First-principles data

Formula	Symmetry	System	Functional	Remark	Relaxation volume of the defect with charge 0 [Å3]
α-aluminum(III) oxide	R$\bar{3}$c	defect pair of a Mg substitutional on Al and an Y substitutional on Al, ground-state configuration in each charge state	HSE06	not checked against measurements	17.0